Formula & Space group & System & Functional & Remark & Ionization potential (IP) [eV] & experiment \\
\hline
GeSb$_4$S$_7$ & P2$_1$/m, no. 11 & (101) slab, terminated by a half-occupied layer of S, with a half-occupied layer of S and SbS beneath, from the bulk band edges & HSE & - & 6.0 & - \\
V$_3$AgO$_8$ & P2$_1$/m, no. 11 & (100) slab, O-terminated, with V beneath, from the bulk band edges & HSE & - & 7.3 & - \\
Ba2Sc2O5 & C2/c & (10-1) surface, ending in ScO over O, from the bulk band edges & r²SCAN & - & 5.5 & - \\
Nd$_2$CoS$_2$O$_{14}$Te$_2$ & P$\bar{1}$, no. 2 & (010) slab, O-terminated, with O and O beneath, from the bulk band edges & HSE & 4f levels left out & 7.3 & - \\
SrHfAs$_2$O$_8$ & C2/m, no. 12 & (001) slab, terminated by a half-occupied layer of Sr, with O beneath, from the bulk band edges & r²SCAN & - & 5.3 & - \\
NaEuAsS4 & Ama2 & (120) surface, ending in half a plane of S over half a plane of EuS2, half a plane of S and As, from the bulk band edges & HSE & - & 5.9 & - \\
Ga$_2$AuCuO$_4$ & P$\bar{6}$m2, no. 187 & (10$\bar{1}$2) slab, terminated by a half-occupied layer of O, with AuO beneath, from the bulk band edges & r²SCAN & - & 5.8 & - \\
barium metatantalate & Pmma, no. 51 & (201) slab, terminated by a half-occupied layer of O, with TaO beneath, from the bulk band edges & r²SCAN & - & 6.7 & - \\
scheelite calcium wolframate & - & (101) slab, CaO-terminated, with O beneath, from the bulk band edges & r²SCAN & - & 6.4 & - \\
FeCaOSe & Cmc2$_1$, no. 36 & (110) slab, CaSe-terminated, with CaSe beneath, from the bulk band edges & r²SCAN & - & 3.8 & - \\
LiBS$_2$O$_8$ & Pc, no. 7 & (010) slab, terminated by a half-occupied layer of O, with O, O, LiO, S, S, B, O, O, O, O, O, O, O, O, B, S, S, LiO, O, O, 2 O and O beneath, from the bulk band edges & HSE & - & 10.6 & - \\
Gd4Hf3O12 & P-1 & (01-2) surface, ending in 2 O over O, from the bulk band edges & r²SCAN & - & 6.5 & - \\
TaCa$_2$N$_3$ & Cmc2$_1$, no. 36 & (010) slab, N-terminated, with Ca$_2$Ta beneath, from the bulk band edges & r²SCAN & - & 3.8 & - \\
rock-salt strontium monoxide & - & (110) slab, SrO-terminated, with SrO beneath, from the bulk band edges & r²SCAN & - & 3.9 & - \\
SnCuY$_3$S$_7$ & P6$_3$, no. 173 & (10$\bar{1}$0) slab, S-terminated, with S and Y beneath, from the bulk band edges & HSE & - & 6.2 & - \\
BeHgTe2(110) & I-42d, No. 122 & terminated by Te over HgBe, from the bulk band edges & r2SCAN+rVV10 & - & 5.2 & - \\
yttrium orthoscandate & Ibca, no. 73 & (011) slab, O-terminated, with YO beneath, from the bulk band edges & HSE & - & 6.2 & - \\
CuBiO$_3$ & Pnma, no. 62 & (011) slab, terminated by a half-occupied layer of O, with a half-occupied layer of Cu, a half-occupied layer of O and Bi beneath, from the bulk band edges & r²SCAN & - & 6.5 & - \\
PdCaF$_4$ & I4/mcm, no. 140 & (112) slab, F-terminated, with 2 F beneath, from the bulk band edges & HSE & - & 8.4 & - \\
Ti$_2$PbO$_5$ & Pmmn, no. 59 & (001) slab, Pb-terminated, with 2 O and 2 Ti beneath, from the bulk band edges & HSE & - & 5.2 & - \\
cadmium monosulfide & P6$_3$mc, no. 186 & (10$\bar{1}$0) slab, terminated by a half-occupied layer of CdS, with CdS beneath, from the bulk band edges & HSE & - & 6.7 & CdS (phase not stated): ionisation energy 7.26 eV (photothreshold) \\
α-W$_2$La$_2$O$_9$ & - & (100) slab, O-terminated, with La beneath, from the bulk band edges & HSE & - & 7.4 & - \\
CdMgO$_2$ & R$\bar{3}$m, no. 166 & (10$\bar{1}$7) slab, terminated by a half-occupied layer of O, with Mg beneath, from the bulk band edges & HSE & - & 6.4 & - \\
Mg$_2$TeS & I$\bar{4}$2d, no. 122 & (101) slab, terminated by a half-occupied layer of Te, with Mg beneath, from the bulk band edges & HSE & - & 6.7 & - \\
Ba3Er2Cu2PtO10 (001) surface & C2/m & terminated by a half-occupied layer of O, with Cu, ErO2, Ba, ErO2, Cu, 2 O and O beneath, from the bulk band edges & r²SCAN & 4f levels left out & 5.3 & - \\
Pb$_8$InRb$_5$ & R$\bar{3}$m, no. 166 & (10$\bar{1}$1) slab, terminated by a half-occupied layer of Rb, with Rb and Pb beneath, from the bulk band edges & r²SCAN & - & 2.4 & - \\
zinc gallium oxide & Imma, no. 74 & (001) slab, terminated by a half-occupied layer of Ga$_2$O$_4$, with Ga beneath, from the bulk band edges & r²SCAN & - & 8.5 & - \\
Hf$_3$SiO$_8$ & I$\bar{4}$2m, no. 121 & (101) slab, O-terminated, with Hf and O beneath, from the bulk band edges & HSE & - & 7.6 & - \\
UNa$_2$Te$_2$O$_{10}$ & C2/m, no. 12 & (001) slab, O-terminated, with Te beneath, from the bulk band edges & r²SCAN & - & 6.7 & - \\
double perovskite strontium magnesium tungstate & I4/m, no. 87 & (001) slab, terminated by a half-occupied layer of Sr$_2$O$_2$, with MgWO$_4$ beneath, from the bulk band edges & r²SCAN & - & 4.2 & - \\
TiUBaO$_6$ & P2$_1$/c, no. 14 & (100) slab, Ba-terminated, with O beneath, from the bulk band edges & r²SCAN & - & 5.6 & - \\
VBiCaO$_5$ & Pbca, no. 61 & (011) slab, O-terminated, with O, CaV, O, O and BiO$_2$ beneath, from the bulk band edges & HSE & - & 7.3 & - \\